DFT results

alpha-GeTe (space group R3m), (11-20) surface, 10.4 Å film / HSE06@PBE / calculated energy band gap: 0.87 eV; vs experiment: bulk GeTe (R3m): optical gap 0.8 eV (crystalline, approximate absorption edge, probably Burstein-shifted above the true gap)
β-Co(111), 10.0 Å thick / PW91 / density of electronic states g(E) within roughly 0.2 eV on either side of the Fermi level: 1.106 states/eV per atom / spin polarisation of the electronic states near the Fermi level: -72.81 % / maximum site-projected spin moment: 1.754 μ_B